First-principles data

ordered Cd0.4Mg0.6S0.2Se0.8 (No. 160)
functional: PBEsol
hole effective mass mh* harmonically averaged over directions: 0.425 m_e

Ba3ZnO4 (No. 65)
functional: r2SCAN
hole effective mass mh* harmonically averaged over directions: 0.855 m_e
maximum phonon frequency at Γ (simulation cell): 462.8 cm⁻¹

Ca2SCl2 (No. 164)
functional: rVV10
remark: doubtful
hole effective mass mh* harmonically averaged over directions: 0.979 m_e

BeZnS2 (No. 122)
functional: r2SCAN
hole effective mass mh* harmonically averaged over directions: 0.626 m_e

ZnIn4Sb4S (No. 160)
functional: HSE06
remark: doubtful: the gap is so narrow that the bands may be inverted
hole effective mass mh* harmonically averaged over directions: 0.065 m_e

Cd3WN4 (No. 121)
functional: EV93
remark: doubtful
hole effective mass mh* harmonically averaged over directions: 1.674 m_e

TiAs2O6F2 (No. 164)
functional: PBEsol
remark: doubtful
hole effective mass mh* harmonically averaged over directions: 1.987 m_e

TlGeSbBr6 (No. 149)
functional: r2SCAN
hole effective mass mh* harmonically averaged over directions: 0.555 m_e